DFT results

## Ba2LaTaO6 (Pmm2)
DFT (PBEsol) results
remark: without LO-TO splitting
maximum zone-center phonon frequency (no LO-TO splitting): 781 cm^-1

## InGa3Al2N6 (P3m1)
PET-MAD-S 1.6 (machine-learned potential) results
remark: without LO-TO splitting
maximum zone-center phonon frequency (no LO-TO splitting): 791 cm^-1